DFT results

Formula  Method  Conduction band offset (top layer relative to the bottom layer) [eV]
bilayer with MoTeS on top of PtTeS  r²SCAN+rVV10 with HSE06 band edges  0.432